Calculated properties

| crystal | symmetry | case | theory | remark | result |
|---|---|---|---|---|---|
| HfO2/SiO2 (IL)/Si(001) | - | O atom (bonded to 1 Si at 1.60 Å and 1 Hf at 2.04 Å with an angle of 124°; 2.7 Å from the defect's centre; 0.5 Å into the amorphous SiO2 from the SiO2/HfO2 interface nearest the channel's upper face) at interstitial O (charge -2; 3.1 Å into the amorphous SiO2 from the SiO2/HfO2 interface nearest the channel's upper face) in a stack | HSE06 | one small model of the interface; includes a wider rearrangement of the stack; atoms move off their sites | oxygen partial atomic charge (IAO scheme, ground state) -0.89 e |
| reaction Mo(CH2CHCH2)Cp(CO)2* → MoCp(CO)2* + CH2CHCH2* on Mo(321) precovered with 1.8 (Cp) per nm² | - | slab area 1.67 × 10⁻¹⁴ cm² per cell | optB88-vdW//rev-vdW-DF2 | the same calculation in rev-vdW-DF2 missed its lab check on clean surfaces' barriers; an adsorbate's ring lies on the surface, and has nearly left its metal; it may split as it lands; the barrier may be far too high, as the path may not begin at the reactant's lowest pose; DFT didn't follow the whole path | forward barrier Ea,fwd, referenced to the adsorbed reactant 0.64 eV |
| fluorine-passivated α-Al2O3(0001) with 10.2 fluorine atoms per nm² | - | reaction Al* + 3 F* + Hacnac(g) → Al vacancy + AlF2(acnac)(g) + HF(g) (acnac = 4-iminopent-2-en-2-olate) at a top Al atom (originally bonded to 3 F and 3 O), on a reconstructed surface, cell area 1.37 nm² | r2SCAN+rVV10 | this method missed its lab check on which materials etch; the surface has many rebuilt forms, and lower ones may exist | energy of the overall reaction per atom removed 3.72 eV |
| (Al, P) co-doped monoclinic Hf0.5Zr0.5O2 (P21/c) with 3.12% Al and 3.12% P on the cation sites | - | no applied stress, one SQS realization with cell contents Hf15Zr15AlPO64 | r2SCAN+rVV10 | - | monoclinic angle β 99.5 degrees; cell volume divided by the number of cation sites 34.65 Å3 |
| B2H6 on chlorinated rutile TiO2(110) (2.6 terminal Cl and 2.6 bridging Cl per nm²) | - | adsorbed without dissociation, 0.87/nm² | ωB97M-V//r2SCAN+rVV10 | not checked against measurements; depends on the slab's thickness; at best metastable, as a reacted form is lower in r2SCAN+rVV10 | ΔE_ads (negative means binding) -0.74 eV |
| 2H-WS2 (P63/mmc) with Sb on 2.08% of the S sites (7.7×10²⁰ cm⁻³) | - | bulk layered crystal, periodic array of neutral dopants, at the undoped r2SCAN+rVV10 lattice, no spin-orbit coupling | LAK on r2SCAN+rVV10 geometries | the same calculation in HSE06 missed its lab check | theoretical Δ(EC − EV) of the pristine host with the same density p of jellium-compensated holes 0.003 eV; optical effective mass of the undoped host with the same number of holes in a jellium background 0.777 m₀; unscreened plasma frequency ħω_p (undoped host, same hole density, compensating jellium) 1.17 eV |
| one iridium atom on free-standing monolayer 1H-WS2 with one tungsten vacancy | - | TS for passing through the sheet | r2SCAN+rVV10 | - | absolute out-of-plane displacement from the sheet mid-plane 0.15 Å; Hirshfeld atomic spin moment, Ir 0.26 μB |
| amorphous In-Ga-O with In:Ga = 1:5 | - | O atom (bonded to 3 Ga; to 4 Ga without the defect; 2.08 Å from the defect) at an O vacancy (charge 0; the missing O was bonded to 3 Ga; nearest metals Ga at 1.7 Å, Ga at 2.2 Å, Ga at 2.2 Å, Ga at 3.4 Å and Ga at 3.5 Å) | r2SCAN | such values missed their lab check; a learned potential made the glass; includes a lasting rearrangement of the glass | C_Q(¹⁷O) 5.37 MHz; EFG tensor asymmetry 0.54 |
| N2H4 adsorbed on Ru(0001) precovered with 1.9 chd per nm² | - | 1.59 nm² cell, chd: 1,3-cyclohexadiene | r2SCAN+rVV10//rev-vdW-DF2 | the same calculation in rev-vdW-DF2 missed its lab check on clean surfaces; the clean surface's cell may differ in width | adsorption energy penalty vs. the clean surface (positive = weaker binding) 0.68 eV |
| Si dangling bond with three Si back-bonds in the presence of added OH, near the Al2O3/Si(001) interface | - | 0.6 Å inside the Si from interface 2, where its bottom (001) surface meets Al2O3 | r2SCAN | one site in one model; the site was built around H, so may be tight; a lower structure may be missing; its depth differs with its charge; not checked against measurements | dissociation energy into the defect plus a free OH radical (positive if bound), charge 0 conserved 4.93 eV; binding energy relative to the gas-phase OH radical (positive when bound), Fermi energy at the VBM of Si 4.93 eV; binding energy relative to an isolated OH radical (positive if bound), EF at the middle of the Si gap 4.93 eV; passivation energy relative to a free OH radical (positive for binding), EF at the conduction-band edge of Si 4.67 eV |
| the reactant complex of the gas-phase ligand exchange MoCp2Cl2 + AlCl3 → MoCpCl3 + AlCpCl2 | - | singlet | ωB97M-V//ωB97X-D3(BJ) | not checked against measurements; spin-contaminated | H − H(separated reactants) at 298 K -158.4 kJ mol⁻¹ |
| zirconium boride | P6/mmm | La atom occupying a Zr lattice site, rich limits from the elemental reference phases or the onset of spontaneous vacancy formation, neglecting secondary compound phases | optB86b-vdW on r2SCAN geometries | not checked against measurements; may not be converged with the cell's size | heat of solution of bulk lanthanum at the Zr-rich limit 4.09 eV; heat of solution of bulk lanthanum at the B-rich limit 0.93 eV |